DFT results

Q: What does DFT-HSE06 give for near-interfacial arsenic vacancy in the HfO₂/GaAs(110) system (0.9 Å into the GaAs from interface 1, the upper (110) face of GaAs against HfO2, at a site bonded to 3 Ga + 1 Hf) (remark: one site in one model; this method missed its lab check)?
A: The isotropic 69Ga hyperfine parameter at the most spin-polarized atom in charge state 0 is 710.3 MHz.

Task: estimate the DFT-HSE06 result for an N vacancy near the interface of pseudomorphic Al₀.₅Ga₀.₅N on GaN(0001) (0.9 Å into the GaN from interface 2, the N face, (000-1), of GaN against Al0.5Ga0.5N, at a site bonded to 1 Al + 3 Ga) (remark: one site in one model; this method missed its lab check).
Answer: isotropic 69Ga hyperfine parameter at the most spin-polarized atom in charge state +2 100.3 MHz